NiFe, (001) film, around 8 Å thick, {311} surface in the parent cubic setting | LDA (VWN) | magnetization M 1.68 μ_B/atom
SrCdSnH2 (11-20) in P3m1, no. 156, 14.2 Å thick film | DFT (LDA) | ionization potential (IP) 4.34 eV
LiHS in Pmc21 | PBE0@PBE | computed largest energy gap near the Fermi level 5.412 eV | computed E_gap (HOMO-LUMO) 5.412 eV
MoWP2Br2, sheet | DFT-HSE06 | computed band gap 0.87 eV
GeSiN2O in Cm, no. 8 | DFT-PBE | ΔHf -1.08 eV/atom
stannite Cu2CdGeSe4 in I-42m, (100) surface, 11.5 Å film | DFT-PBE (remark: doubtful: it includes the strain energy of another functional's geometry) | specific surface energy 0.67 J/m²
TiSi (titanium monosilicide) in Cmmm, no. 65, Sc on the Ti site, on 1 of 16 sublattice sites | DFT-PBEsol | substitution energy E_sub 0.28 eV
wurtzite ZnS in P63mc, neutral F interstitial, 36-atom cell, Zn-rich | SevenNet-0 (machine-learned potential) | ΔEf -1.62 eV
Mo2Cr2CN3 in P3m1, no. 156, W on the Mo site (next to 3 C and 3 N), 25% W substitution | DFT-PBEsol | density of states within about 0.4 eV of the Fermi energy 0.515 states/eV per atom
GeBiSbTe4 in R3m, no. 160, sheet, 1 ML | HSEsol (remark: doubtful) | CBM depth below vacuum 4.26 eV
SnGeTe2 (11-20) in C2/m, no. 12, 4.3 Å thick film | DFT (LDA) (remark: doubtful: it includes the strain energy of another functional's geometry) | specific surface energy 0.40 J/m²
CdHgSSe (11-20) in R3m, no. 160, 6.4 Å thick film | DFT-PBEsol | CBM depth below vacuum 4.45 eV
Ti2AlC MAX phase in P63/mmc, B substituting for C, 1 in 8 | AM05 (remark: doubtful: it includes the strain energy of another functional's geometry) | substitution energy E_sub 1.53 eV
Ba4HgCdSn2 in R-3m, no. 166 | DFT-PBEsol (remark: doubtful: it includes the strain energy of another functional's geometry) | ΔHf -0.58 eV/atom
Ag2Sb2Te3Se in I4/mmm, no. 139 | DFT (LDA) | density of states within about 0.4 eV of the Fermi energy 0.419 states/eV per atom
Ga4AlAs5 in I-4, (100) surface, 18.0 Å film | DFT-PBEsol | ionization potential (IP) 4.97 eV
Ge3Si in R3m, no. 160, Al on the Si site, on 1 of 7 sublattice sites | PET-OMat-S (machine-learned potential) | substitution energy E_sub 0.13 eV
wurtzite CuCl in P63mc, (10-10) surface, 6.6 Å film | MACE-MPA-0 (machine-learned potential) | specific surface energy 0.01 J/m²
SnWO5 in Cm, no. 8, Hf on the Sn site (site 2 of 3), on 1 of 6 sublattice sites | r2SCAN+D3(BJ) | computed largest energy gap near the Fermi level 2.488 eV | computed E_gap (HOMO-LUMO) 2.488 eV
HfZrSi2 (010) in Pmc2_1, no. 26, 15.7 Å thick film | DFT-PBEsol | electron work function 3.94 eV
Pd2Au (001) in Cmcm, no. 63, 5.9 Å thick film | MACE-MPA-0 (machine-learned potential) | specific surface energy 1.35 J/m²
Ga2Al5As5Sb2 in R3m, no. 160, neutral Sb antisite on the As site (site 5 of 5), 42-atom cell, chemical potentials of the pure elements | DFT-PBEsol | ΔEf 0.62 eV
SnSSe, neutral S monovacancy in a sheet, 36-atom supercell | HSE06@PBE | computed largest energy gap near the Fermi level 0.884 eV | computed E_gap (HOMO-LUMO) 0.884 eV
Ga3AsSb2 in P3m1, no. 156, Se on the Sb site (site 2 of 2), on 1 of 8 sublattice sites | DFT-PBE | density of states within about 0.4 eV of the Fermi energy 0.125 states/eV per atom